Formula	Case	Functional	Remark	Mean q_B(Fe) [e]	Mean q_B(Zr) [e]	Mean q_B(O) [e]
O-deficient, Fe-doped monoclinic ZrO2 (P21/c), 18.8% of cation sites holding Fe and 4.69% of O sites empty for charge neutrality	stress-free, one quasi-random Zr26Fe6O61 cell	r2SCAN+rVV10	an electronic state is unsure	1.86	2.67	-1.32